With r2SCAN, we obtain for a Zn atom (bonded to 4 O; 2.71 Å from the defect) at an O vacancy (charge +2; the missing O was bonded to 1 Ga and 2 Zn; nearest metals Ga at 2.0 Å, Zn at 2.1 Å, Zn at 2.7 Å, Ga at 3.1 Å and Ga at 3.1 Å) in a-InGaZnO4 cooled at a rate of 3 × 10¹² K/s (remark: not checked against measurements; a learned potential made the glass; the structure isn't a minimum in HSE06; includes a lasting rearrangement of the glass; without the cell's charged background, about 0.2 eV higher per unit of positive charge; with the core hole its sign may differ) an initial-state chemical shift of the Zn 1s binding energy from its mean in the defect-free film of -0.01 eV and a defect-induced initial-state shift in the Zn 1s binding energy of the same atom of -0.25 eV. With r2SCAN, we obtain for a Zn atom (bonded to 4 O; 3.82 Å from the defect) at interstitial H (charge -1; as H on metal; nearest metals Zn at 1.6 Å, In at 2.1 Å, Ga at 2.7 Å, Zn at 2.8 Å and In at 3.2 Å) in a-In–Ga–Zn–O with cation ratio In:Ga:Zn = 2:1:1 (remark: not checked against measurements; a learned potential made the glass; usually not the lowest form at this charge; without the cell's charged background, about 0.2 eV higher per unit of positive charge; with the core hole its sign may differ) an initial-state chemical shift of the Zn 1s binding energy from its mean in the defect-free film of 0.25 eV and a defect-induced initial-state shift in the Zn 1s binding energy of the same atom of -0.01 eV. Calculations on a Zn atom (bonded to 4 O; 3.69 Å from the defect) at an O vacancy holding one H (charge +1; as H on metal; the missing O was bonded to 2 In and 2 Zn; nearest metals Zn at 2.2 Å, In at 2.2 Å, Zn at 2.6 Å, Zn at 2.6 Å and In at 2.7 Å) in a-In–Ga–Zn–O with cation ratio In:Ga:Zn = 5:1:6 with r2SCAN (remark: not checked against measurements; a learned potential made the glass; without the cell's charged background, about 0.2 eV higher per unit of positive charge; with the core hole its sign may differ) yield an initial-state chemical shift of the Zn 1s binding energy from its mean in the defect-free film of 0.30 eV and a defect-induced initial-state shift in the Zn 1s binding energy of the same atom of 0.09 eV. Calculations on a Zn atom (bonded to 4 O; 3.44 Å from the defect) at an O vacancy holding one H (charge -1; as H on metal; the missing O was bonded to 2 In and 2 Zn; nearest metals Zn at 1.8 Å, In at 2.0 Å, In at 2.3 Å, Zn at 2.4 Å and Zn at 3.3 Å) in amorphous In-Zn oxide (In:Zn = 1:3) with r2SCAN (remark: not checked against measurements; a learned potential made the glass; it may ionize in a larger cell; metals trap two of the electrons, and in HSE06 such forms are almost never as stable as charge +1; without the cell's charged background, about 0.2 eV higher per unit of positive charge; with the core hole its sign may differ) yield an initial-state chemical shift of the Zn 1s binding energy from its mean in the defect-free film of 0.25 eV and a defect-induced initial-state shift in the Zn 1s binding energy of the same atom of -0.44 eV. With r2SCAN, we obtain for a Zn atom (bonded to 5 O; 2.15 Å from the defect) at an O vacancy (charge 0; the missing O was bonded to 2 In and 3 Zn; nearest metals Zn at 2.0 Å, In at 2.0 Å, Zn at 2.1 Å, In at 2.2 Å and Zn at 2.5 Å) in amorphous In-Zn oxide (In:Zn = 1:2) (remark: not checked against measurements; a learned potential made the glass; it may ionize in a larger cell; with the core hole its sign may differ) an initial-state chemical shift of the Zn 1s binding energy from its mean in the defect-free film of 0.31 eV and a defect-induced initial-state shift in the Zn 1s binding energy of the same atom of 0.27 eV. Calculations on a Zn atom (bonded to 4 O; 3.35 Å from the defect) at an O vacancy (charge +2; the missing O was bonded to 2 Ga and 1 Zn; nearest metals Ga at 1.7 Å, Zn at 1.9 Å, Ga at 1.9 Å, Zn at 3.3 Å and In at 3.3 Å) in amorphous In-Ga-Zn oxide (In:Ga:Zn = 1:1:2) with r2SCAN (remark: not checked against measurements; a learned potential made the glass; the structure isn't a minimum in HSE06; includes a lasting rearrangement of the glass; without the cell's charged background, about 0.2 eV higher per unit of positive charge; with the core hole its sign may differ) yield an initial-state chemical shift of the Zn 1s binding energy from its mean in the defect-free film of 0.32 eV and a defect-induced initial-state shift in the Zn 1s binding energy of the same atom of 0.33 eV. Calculations on a Zn atom (bonded to 6 O; to 4 O without the defect; 2.66 Å from the defect) at interstitial H (charge -1; as a hydroxyl; nearest metals Zn at 2.2 Å, Zn at 2.7 Å, In at 2.7 Å, Zn at 2.7 Å and Zn at 2.8 Å) in a-In–Ga–Zn–O with cation ratio In:Ga:Zn = 1:1:4 with r2SCAN (remark: not checked against measurements; a learned potential made the glass; it may ionize in a larger cell; metals trap two of the electrons, and in HSE06 such forms are almost never as stable as charge +1; without the cell's charged background, about 0.2 eV higher per unit of positive charge; with the core hole its sign may differ) yield an initial-state chemical shift of the Zn 1s binding energy from its mean in the defect-free film of -0.40 eV and a defect-induced initial-state shift in the Zn 1s binding energy of the same atom of -0.50 eV. Calculations on a Zn atom (bonded to 4 O; 3.05 Å from the defect) at interstitial H (charge +1; as a hydroxyl; nearest metals Zn at 2.4 Å, Zn at 2.5 Å, Zn at 2.7 Å, Ga at 2.9 Å and In at 2.9 Å) in a-In–Ga–Zn–O with cation ratio In:Ga:Zn = 1:3:6 with r2SCAN (remark: not checked against measurements; a learned potential made the glass; without the cell's charged background, about 0.2 eV higher per unit of positive charge; with the core hole its sign may differ) yield an initial-state chemical shift of the Zn 1s binding energy from its mean in the defect-free film of -0.37 eV and a defect-induced initial-state shift in the Zn 1s binding energy of the same atom of 0.14 eV.